{"compound": "LuPS4", "space_group": "P21/c", "method": "r2SCAN+rVV10", "density [g/cm³]": 4.04, "energy above competing phases [meV/atom]": -73, "cohesive energy [eV/atom]": 4.58}
{"compound": "Pd4AuHg2Sn", "space_group": "P4/mmm", "method": "DFT (r2SCAN)", "bulk modulus [GPa]": 139}
{"compound": "UCoP2", "space_group": "P4/nmm", "method": "DFT (r2SCAN)", "volume [Å³/atom]": 16.1}
{"compound": "RbAuBr3", "space_group": "I4/mmm", "method": "r2SCAN+rVV10", "formation energy [eV/atom]": -0.96}
{"compound": "WMo2Rh6Zn", "space_group": "P21/m", "method": "DFT (PBE)", "net magnetic moment [μB/atom]": 0.00}
{"compound": "TiTc2O6", "space_group": "P-31m", "method": "hybrid DFT (HSE06)", "net magnetic moment [μB/atom]": 0.00}
{"compound": "K3In7Cl10", "space_group": "P1", "method": "DFT (PBEsol)", "formation energy [eV/atom]": -1.13}
{"compound": "U5O13", "space_group": "Pmmm", "method": "r2SCAN+U", "shear modulus [GPa]": 48, "Young's modulus [GPa]": 131}